With DFT (PBEsol), we obtain for MgMo$_2$S$_4$ [Fd$\bar{3}$m, No. 227] a bulk modulus K of 110 GPa.
With DFT (PBEsol), we obtain for ordered Mg$_{0.5}$Cd$_{0.5}$O [R$\bar{3}$m, No. 166] (remark: without LO-TO splitting) a highest-frequency Γ mode without LO–TO splitting of 493 cm⁻¹.
With DFT (PBEsol), we obtain for Cs$_2$CaCdBr$_6$ [Fm$\bar{3}$m, No. 225] a Hill-averaged shear modulus G$_H$ of 12.14 GPa, an E$_{VRH}$ of 31.46 GPa, a single-crystal elastic constant C11 of 49.66 GPa, a single-crystal elastic constant C12 of 13.62 GPa and a single-crystal elastic constant C44 of 9.28 GPa.
With r2SCAN meta-GGA, we obtain for Pb$_4$CoCuAg$_2$N$_2$ [I4/mmm, No. 139] a formation energy from the elements of 0.3 eV atom⁻¹.
With EAM (force field), we obtain for NiAg$_2$Cu$_3$ [P2/m, No. 10] a bulk modulus K of 120 GPa.
With DFT (PBEsol), we obtain for TiPtCu$_4$ [F$\bar{4}$3m, No. 216] (+4.5% shear strain between [110] and [001]) a density of states within about 0.2 eV of the Fermi energy of 0.390 states/eV per atom, a strain energy of 5.697 meV/atom and a shear stress component of 3.410 GPa.
Calculations on Sc$_2$Ti$_2$O$_7$ [C2/m, No. 12] with DFT (PBEsol) yield a formation energy from the elements of -3.4 eV atom⁻¹.
Calculations on LiNbO3-type LiTaO$_3$ (-3% uniaxial strain along [0001]) with DFT (PBEsol) yield a theoretical minimum direct band gap of 3.908 eV. Experimentally, unstrained LiTaO3 (R3c) has a smallest direct gap of 4.9 eV (298 K).